Simulation summary

[py-sc-fermi, on r2SCAN's energies with HSE06's band edges] chalcopyrite MgSnP2 (remark: perhaps far too low): log10 valence-band hole density (cm⁻³, T = 700 K) = 10.2